First-principles data

compound, space group, system, method, remark, result, experimental value
Fe (001), Fm-3m, t_film = 18.7 Å, LDA, doubtful, work function 5.28 eV, "Fe (bcc, Im-3m): work function = 4.68 eV (single crystal, (001) face)"
ordered In0.25Al0.75N, P3m1, -, PBEsol, -, lattice constant a 3.207 Å; lattice constant c 10.46 Å; density 4.487 g/cm³; mean distance to the nearest neighbour 1.914 Å; mean distance from In to its 4 nearest neighbours 2.096 Å, -
Sn3PbSe4, Pm-3m, -, LDA, -, volume 25.9 Å³ per atom, -
CdCl2-type CdBr2, R-3m, -, LDA, -, theoretical smallest direct gap 2.665 eV, band gap = 4.47 eV
alpha′-Ag3In, -, "point defect V_Ag⁰, Ag-rich case, periodic cell with 32 atoms", PBE+D3(BJ), doubtful: it includes the strain energy of another functional's geometry, formation energy 0.93 eV, -
4H-SiC (10-10), P63mc, "hydrogen-terminated film, 10.7 Å thick", PBE, -, ionization energy 4.98 eV, -
ordered AlAs0.5Sb0.5 (11-20), R3m, t_film = 6.3 Å, PBEsol, doubtful: the gap is so narrow that the bands may be crossed or inverted, theoretical band gap 0.09 eV, -
NbSnS4, C2/m, "sheet, 2 layers", PBE+D3(BJ), -, cleavage energy 0.44 J/m², -
ordered Hg0.5Zn0.5S, Cm, "point defect V_Zn⁰, (10-10) biaxial strain ε = +0.5% (indexed on the ordered crystal's axes), 32 atoms per cell, elemental reference states", PET-OMat-S+D3(BJ) (machine-learned potential), -, formation energy 3.39 eV, -
SnSSe, P21/m, "two-dimensional crystal, thickness 1 layer", PBE+D3(BJ), -, electron affinity 5.19 eV, -
HfSn2S2Se4, Cm, -, PBE+D3(BJ), -, formation energy -0.72 eV per atom, -
WMo3S5Se3, Pm, -, HSE06@PBE, -, theoretical widest gap near the Fermi level 1.229 eV; theoretical gap between filled and empty levels 1.229 eV, -